According to DFT-PBEsol, the (001) face of orthorhombic Fe2CoNi intermetallic (Cmcm) (4.0 Å thick film) has a surface energy of 2.3 J m⁻². At the DFT-r2SCAN level, the (010) surface of InGa4P5 (Cm) (5.8 Å film) shows a surface energy of 0.9 J m⁻². At the DFT (LDA) level, the (100) face of tetragonal Ga2AlNAs2 (I-4m2) (5.6 Å thick film) (remark: doubtful: it includes the strain energy of another functional's geometry) shows a surface energy of 1.0 J m⁻². At the PBE+D3(BJ) level, the (11-20) face of trigonal Hg3S2Te (P3m1) (8.8 Å thick film) (remark: doubtful: it includes the strain energy of another functional's geometry) shows a surface energy of 0.2 J m⁻². At the MACE-MPA-0 (machine-learned potential) level, the (10-10) face of NiAs-type vanadium monophosphide (8.0 Å thick film) shows a surface energy of 1.6 J m⁻². According to PW91, the (001) face of rock-salt baria (Fm-3m) (8.4 Å thick film) (remark: doubtful: it includes the strain energy of another functional's geometry) has a surface energy of 0.4 J m⁻². According to DFT-PBE, the (010) face of orthorhombic ordered Ge0.5Sn0.5O2 (Cmmm) (6.6 Å thick film) has a surface energy of 0.8 J m⁻². At the PET-OMat-S (machine-learned potential) level, the (010) face of orthorhombic WMoGe2Si2 (Amm2) (4.6 Å thick film) shows a surface energy of 1.7 J m⁻².